gas-phase reaction Si(NHMe)4 → SiH(NHMe)3 + HN=CH2; PBE0-D3(BJ) (remark: not checked against measurements); one-step enthalpy of the transition state relative to the reactants at 298 K 322.3 kJ/mol; ΔS‡ (298 K, 1 bar), one step -10 J/(mol K)
Sc-substituted m-phase HfO₂ (P21/c) with a Sc cation fraction of 6.25% and a compensating O-vacancy fraction of 1.56%, stress-free, one quasi-random Hf30Sc2O63 cell; DFT-LDA (remark: not checked against measurements); shortest axis of the pseudocubic unit cell 5.055 angstrom; intermediate edge length of the pseudocubic cell 5.133 angstrom; largest of the three pseudocubic cell lengths 5.216 angstrom
ZrO2 (P42/nmc), interstitial Ta; G0W0 from r²SCAN + r²SCAN relaxation energies (remark: a lower state may be missing; spin-orbit coupling matters here, and is left out; less sure for a partly filled d or f shell; the host's gap may be too narrow; not converged with the cell's size; not checked against measurements); (3+/1+) defect level above the top of the valence band 3.67 eV
aqueous cleavage of the Si-C bond of Si(OH)3-C≡CH (a cluster model of a low-k film, as made or after a plasma) by acid hydrolysis with H3O⁺, 3 further explicit waters, etchant at 1 mol/L, associative path; B3LYP-D4/C-PCM (remark: this method missed its lab check; probably too high, as the hydronium must stay beside the bond); Gibbs free energy at 25 °C of the upper point relative to the lower point (points taken from the ωB97M-V barrier) 164.2 kJ/mol
LaCu2 (P6/mmm), r2SCAN structure; HSE06 hybrid DFT; resistivity–mean free path product for transport along a, constant-λ approximation 10.0 ×10⁻¹⁶ Ω m²; ρλ along the c axis at constant λ 16.2 ×10⁻¹⁶ Ω m²; ρ0λ from the directionally averaged conductivity in the constant-mean-free-path approximation 11.5 ×10⁻¹⁶ Ω m²
CH₄ on Ru(0001); rev-vdW-DF2 (remark: this method missed its lab check); E_ads (negative if bound) -0.13 eV
otherwise H-covered Ge(001)-2×1, reaction Si3H8(g) → Si2H5* + SiH3* (dissociative adsorption) at the two atoms of one dimer (bare Ge and bare Ge), 2.56 nm² cell; transition-state theory on rev-vdW-DF2//r²SCAN+rVV10 (remark: r2SCAN+rVV10 missed its lab check on barriers; one fragment hasn't reached its own site); decadic logarithm of the rate per available site in 1/s, from the gas phase over the barrier, at 1 Torr and 300 °C 0.4; decadic logarithm of the rate per available site in 1/s, from the gas phase over the barrier, at 1 Torr and 400 °C 0.4; decadic logarithm of the rate per available site in 1/s, from the gas phase over the barrier, at 1 Torr and 500 °C 0.3; log k (base 10, s⁻¹) referenced to the adsorbed state, T = 300 °C 8.4; log k (base 10, s⁻¹) referenced to the adsorbed state, T = 400 °C 8.8; log k (base 10, s⁻¹) referenced to the adsorbed state, T = 500 °C 9.2
amorphous form of In₂O₃, O atom (bonded to 3 In; 2.83 Å from the defect) at an O vacancy holding one H (charge -1; as H on metal; the missing O was bonded to 3 In; nearest metals In at 2.1 Å, In at 2.4 Å, In at 2.5 Å, In at 3.2 Å and In at 3.6 Å); r2SCAN meta-GGA (remark: such values missed their lab check; a learned potential made the glass; it may ionize in a larger cell; metals trap two of the electrons, and in HSE06 such forms are almost never as stable as charge +1; includes a lasting rearrangement of the glass); ¹⁷O quadrupole coupling constant (C_Q) 4.25 MHz; η (EFG) 0.58
SiH₃F on Si-terminated RhSi(011) in the MnP structure, indexed with b < a < c; rev-vdW-DF2 (remark: this method missed its lab check on binding energies; some starts fell apart, so it may be short-lived); ΔG_ads (harmonic approximation, 200 °C, 10 Pa) 0.52 eV; ΔG_ads (harmonic approximation, 300 °C, 10 Pa) 0.77 eV; ΔG_ads (harmonic approximation, 400 °C, 10 Pa) 1.02 eV
La3Ga (Pm-3m); RPBE + Boltzmann transport with electron-phonon scattering (remark: the same calculation in r2SCAN missed its lab check; the lattice has imaginary phonons at 295 K in one or more functionals; the mean free path is too short for Boltzmann transport to be reliable; the phonons aren't converged); intrinsic (phonon-limited) resistivity ρ at 295 K 165 uOhm cm; EMFP at 295 K (ρλ product / phonon-limited resistivity) 0.700 nm
reaction [Ru(H₂O)₆]³⁺ + C₂H₃N₃ ⇌ [Ru(C₂H₃N₃)(H₂O)₅]³⁺ + H₂O in aqueous solution, ligand, in any protonation state: 1,2,4-triazole; LC-ωPBE-D3(BJ)/SMD//B3LYP-D4 with no outer waters (remark: the same calculation in ωB97M-V/SMD missed its lab check; the method's mean absolute error on like measurements is 8.8 log units); log10 of the association constant at 25 °C 10.3
RuAl (Pm-3m), Ta on Ru's site at the antiphase boundary on (112), with a shift of 1/2[11-1], after sliding sideways from the ideal structure; r2SCAN meta-GGA; Q_Bader(Ta), site nearest the fault plane 0.77 e; d_min(Ta–X) at the site nearest the fault plane, X = any neighboring atom 2.495 angstrom; net atomic charge of Ta from Bader analysis, far from the fault 0.77 e; nearest-neighbor distance of Ta far from the fault 2.739 angstrom; V_rel (far from the fault) 7.1 Å³
low-density amorphous InGaZnO₄ (5.53 g/cm³), O atom (bonded to 3 In and 1 Ga; 3.52 Å from the defect) at interstitial H (charge -1; as H on metal; nearest metals Ga at 1.6 Å, Zn at 2.0 Å, Ga at 2.6 Å, Zn at 3.1 Å and In at 3.2 Å); r2SCAN meta-GGA (remark: not checked against measurements; a learned potential made the glass; usually not the lowest form at this charge; without the cell's charged background, about 0.2 eV higher per unit of positive charge; with the core hole its sign may differ); initial-state chemical shift of the O 1s binding energy from its mean in the defect-free film -0.01 eV; O 1s binding energy shift without final-state effects, relative to the same atom in the absence of the defect -0.01 eV
dissociative electron attachment to gas-phase CrBr₄ yielding CrBr₃⁻ + Br; ωB97M-V//ωB97X-D3(BJ) (remark: not checked against measurements; unsure, as CCSD(T) disagrees); thermochemical threshold at 0 K -2.45 eV
elementary step SiHF* → SiH* + F* on the Si-terminated (011) surface of IrSi (axes b < a < c); r²SCAN+rVV10//rev-vdW-DF2 (remark: not checked against measurements); ΔE of reaction with adsorbates at infinite separation 0.02 eV
ZrO₂:Si (space group P42/nmc, 12.5 at.% Si on a cation basis, dopants successively filling neighboring cation planes ⊥ the polar phase's a axis), stress-free, Zr28Si4O64 cell; r2SCAN meta-GGA (remark: the same calculation in r2SCAN+rVV10 missed its lab check; the tetragonal cell is distorted, and is tetragonal only on average); energy referenced to the polar Pca21 structure -61.3 meV per formula unit
F-terminated α-cristobalite SiO₂(101) (4.9 F nm⁻²), etch step (*O)SiF3 + HF(g) + H2O(g) → *OH + H2O(g) + SiF4(g) (HF breaking the last Si-O back bond, with H2O as the proton's relay; once the site has reacted with 2 HF), 1.63 nm² cell; HSE06-D3(BJ)//r²SCAN+rVV10 with a ωB97M-V cluster correction (remark: r2SCAN+rVV10 missed its lab check on barriers; a higher saddle may lie on the way; the saddle covers only a later part of the step; the saddle covers only part of the step); reverse barrier height measured from the adsorbed product state 0.74 eV
the gas-phase dissociative ionization e⁻ + TaF5(C2H4) → TaF4(C2H4)⁺ + F + 2 e⁻; B2GP-PLYP-D3(BJ)//ωB97X-D3(BJ) (remark: not checked against measurements); thermochemical threshold at 0 K 12.96 eV
gaseous WO2I2, name: diiododioxotungsten; CCSD(T)//ωB97X-D3(BJ) (remark: not checked against measurements); first vertical ionization energy 10.04 eV; adiabatic ionization energy (AIE) 10.14 eV; adiabatic electron affinity (AEA) 2.42 eV
WI₂ (Cmce, No. 64); r²SCAN+rVV10//rev-vdW-DF2 (remark: not checked against measurements); Gibbs energy of formation, harmonic approximation, 200 °C, I2 pressure 1 bar, from solid W -0.212 eV per atom; Gibbs energy of formation, harmonic approximation, 300 °C, I2 pressure 1 bar, from solid W -0.158 eV per atom; Gibbs energy of formation, harmonic approximation, 400 °C, I2 pressure 1 bar, from solid W -0.105 eV per atom
monoclinic HfO₂, interstitial Ru (Ruᵢ); DD-RSH-CAM (remark: a lower state may be missing; less sure for a partly filled d or f shell; an unsure finite-size correction; the carriers may be the host's own; a charge may not be stable; this method missed its lab check); (5+/4+) defect level above the top of the valence band 0.39 eV; (5+/4+) defect level below the bottom of the conduction band 6.40 eV
wurtzite Al₀.₈₃Sc₀.₁₇N doped with 2.08% La on the cation sites, stress-free, one quasi-random Al39Sc8LaN48 cell; r2SCAN meta-GGA (remark: the same calculation in r2SCAN+rVV10 missed its lab check); squared thickness-mode coupling factor k_t² 11.2 %
boron at the Σ9 (221)[11̄0] symmetric tilt grain boundary in fcc copper, most stable interstitial site, one solute atom per 0.77 nm²; r2SCAN meta-GGA (remark: this method missed its lab check); solute trapping energy relative to an interstitial site in bulk Cu, negative if trapped -1.36 eV
H-terminated Si₀.₅Ge₀.₅(100)-(2×1) surface with one H per dimer atom, etch step (*Si)SiF3 + HF(g) + H2O(g) → *SiH + H2O(g) + SiF4(g) (HF breaking the last Si-Si back bond, with H2O as the proton's relay; once the site has reacted with 2 HF), at a site where one Si atom starts bonded to F at 1.58, F at 1.59, F at 1.59, Si at 2.33 Å, 1.22 nm² cell; r²SCAN+rVV10 (remark: not checked against measurements; one random arrangement of the alloy); coadsorption energy of the two molecules before reaction (negative = bound) -0.80 eV; ΔE_rxn (separated reactants → separated products) -1.52 eV; reaction energy with products still adsorbed, relative to the separated reactants -2.10 eV; total desorption energy of both gaseous products 0.57 eV
gas-phase ion-pair formation e⁻ + SiHMeCl2 → SiHMeCl⁺ + Cl⁻ + e⁻; B2GP-PLYP-D3(BJ)//ωB97X-D3(BJ) (remark: not checked against measurements); thermochemical threshold at 0 K 8.46 eV
MoS₂ (P6₃/mmc, No. 194), (0001) facet, 2H polytype, 24.9 Å slab, relaxed in the 1×1 cell, cut between atomic planes 3.10 Å apart, with S outermost on both sides, for the Mo atom 1.56 Å below the outermost atom; r²SCAN+rVV10; outward displacement from the ideal bulk position 0.00 angstrom; in-plane shift Δr∥ from the bulk lattice site 0.00 angstrom; partial charge from Bader analysis 1.29 e; shortest molybdenum-sulfur distance 2.404 angstrom
surface step NbCl₅* + SiH₃* → NbCl₄* + SiH₃Cl* on the silicon-terminated (101̄2) face of NbSi₂; rev-vdW-DF2 (remark: this method puts whole depositions too far uphill); ΔE of reaction with adsorbates at infinite separation -0.05 eV
the gas-phase dissociation RuCl → Ru + Cl; B2GP-PLYP-D3(BJ)//ωB97X-D3(BJ) (remark: not checked against measurements; includes a large, rough spin-orbit shift; an atom's spin-orbit lowering may be too small); bond dissociation energy at 0 K 3.67 eV
an extra C atom in amorphous Ru50Ta50, mean over cells, no tunneling; r²SCAN + harmonic transition-state theory (remark: not checked against measurements; for H in metallic glasses such barriers are mostly above the measured ones; a learned potential made the glass; may be off by several orders of magnitude); log10 of the diffusion coefficient in m²/s at 25 °C -39.1; log10 of the diffusion coefficient in m²/s at 100 °C -32.5; log10 of the diffusion coefficient in m²/s at 400 °C -20.9
a single Ru adatom on Mo(110) under 3% of biaxial compression; transition-state theory on PBEsol with r²SCAN+rVV10's prefactor (remark: not checked against measurements); hop frequency per pathway in the easiest direction at 25 °C 0.15 s⁻¹; hop frequency per pathway in the easiest direction at 100 °C 65 s⁻¹; hop frequency per pathway in the easiest direction at 250 °C 69000 s⁻¹; hop frequency per pathway in the easiest direction at 400 °C 3.3e+06 s⁻¹
zinc blende Zn0.67Mg0.33O with Be on 8.33% of the cation sites, stress-free, one quasi-random Zn28Mg16Be4O48 cell; DFT-LDA (remark: not checked against measurements); a-axis length 4.434 angstrom
pyridine adsorbed on bare NiSi(010), in the setting Pnma, whose b is the shortest axis, coverage 0.89 per nm², intact; r²SCAN+rVV10 (remark: the thin slab distorts; the surface is metastable, as it has a lower form); surface distortion energy 0.51 eV; adsorbate distortion energy 2.77 eV; interaction energy of the deformed adsorbate and surface -5.52 eV; nonlocal dispersion component of E_ads -0.56 eV